CrAlNiO<sub>4</sub> (P4<sub>1</sub>) by DFT-HSE06 → magnitude of the largest Cr magnetic moment within atomic spheres 2.46 μ_B, magnitude of the largest Ni magnetic moment within atomic spheres 1.68 μ_B
ReO<sub>2</sub>Br<sub>2</sub> (I4/mmm) by DFT-HSE06 → magnitude of the largest Re magnetic moment within atomic spheres 0.28 μ_B, magnitude of the largest Br magnetic moment within atomic spheres 0.11 μ_B
SrCu3Sn4O12 (Im-3) by DFT-HSE06 → magnitude of the largest Cu magnetic moment within atomic spheres 0.75 μ_B
Tc<sub>2</sub>AcNaO<sub>8</sub> (I-4) by DFT-HSE06 → magnitude of the largest Tc magnetic moment within atomic spheres 0.43 μ_B
SnMn<sub>2</sub>CuCl<sub>8</sub> (P2/m) by DFT-HSE06 → magnitude of the largest Mn magnetic moment within atomic spheres 4.47 μ_B, magnitude of the largest Cu magnetic moment within atomic spheres 0.66 μ_B
VPaAlO<sub>6</sub> (P312) by DFT-HSE06 → magnitude of the largest V magnetic moment within atomic spheres 0.78 μ_B
K2Ce2CoO6 (C2/m) by DFT-HSE06 → magnitude of the largest Co magnetic moment within atomic spheres 2.58 μ_B
CrGdBr<sub>6</sub> (C2) by DFT-HSE06 → magnitude of the largest Gd magnetic moment within atomic spheres 6.98 μ_B, magnitude of the largest Cr magnetic moment within atomic spheres 2.93 μ_B
Cu<sub>5</sub>Ca<sub>4</sub>O<sub>10</sub> (Cmme) by DFT-HSE06 → magnitude of the largest Cu magnetic moment within atomic spheres 0.70 μ_B, magnitude of the largest O magnetic moment within atomic spheres 0.14 μ_B
Ni<sub>2</sub>HgRb<sub>3</sub>F<sub>9</sub> (P-3m1) by DFT-HSE06 → magnitude of the largest Ni magnetic moment within atomic spheres 1.75 μ_B
TiLaCaO<sub>4</sub> (Aem2) by DFT-HSE06 → magnitude of the largest Ti magnetic moment within atomic spheres 0.64 μ_B
Fe<sub>2</sub>LaCaO<sub>6</sub> (Pmn2<sub>1</sub>) by DFT-HSE06 → magnitude of the largest Fe magnetic moment within atomic spheres 3.80 μ_B, magnitude of the largest O magnetic moment within atomic spheres 0.14 μ_B
RbMoS<sub>2</sub>O<sub>8</sub> (P-3) by DFT-HSE06 → magnitude of the largest Mo magnetic moment within atomic spheres 1.79 μ_B
V<sub>4</sub>O<sub>7</sub>F<sub>5</sub> (C2) by DFT-HSE06 → magnitude of the largest V magnetic moment within atomic spheres 0.39 μ_B
TiKCs<sub>2</sub>Br<sub>6</sub> (Immm) by DFT-HSE06 → magnitude of the largest Ti magnetic moment within atomic spheres 0.86 μ_B
Ce<sub>2</sub>Br<sub>2</sub>Cl<sub>3</sub> (C2/m) by DFT-HSE06 → magnitude of the largest Ce magnetic moment within atomic spheres 1.28 μ_B
MnRbSeCl<sub>6</sub> (P1) by DFT-HSE06 → magnitude of the largest Mn magnetic moment within atomic spheres 3.69 μ_B
MoW<sub>2</sub>AlO<sub>8</sub> (P2/c) by DFT-HSE06 → magnitude of the largest Mo magnetic moment within atomic spheres 1.62 μ_B, magnitude of the largest W magnetic moment within atomic spheres 0.35 μ_B
RbPdS<sub>2</sub>O<sub>8</sub> (P-1) by DFT-HSE06 → magnitude of the largest Pd magnetic moment within atomic spheres 0.44 μ_B
InAgRbF<sub>6</sub> (C2) by DFT-HSE06 → magnitude of the largest Ag magnetic moment within atomic spheres 0.64 μ_B
Cu<sub>4</sub>P<sub>3</sub>O<sub>12</sub> (P-1) by DFT-HSE06 → magnitude of the largest Cu magnetic moment within atomic spheres 0.79 μ_B
PdAgNa<sub>2</sub>F<sub>6</sub> (P1) by DFT-HSE06 → magnitude of the largest Pd magnetic moment within atomic spheres 0.63 μ_B, magnitude of the largest F magnetic moment within atomic spheres 0.11 μ_B
PaMnO<sub>3</sub> (R-3c) by DFT-HSE06 → magnitude of the largest Mn magnetic moment within atomic spheres 4.01 μ_B, magnitude of the largest Pa magnetic moment within atomic spheres 0.75 μ_B
K<sub>2</sub>FeCr<sub>2</sub>O<sub>8</sub>·2H<sub>2</sub>O (P-1) by DFT-HSE06 → magnitude of the largest Fe magnetic moment within atomic spheres 3.45 μ_B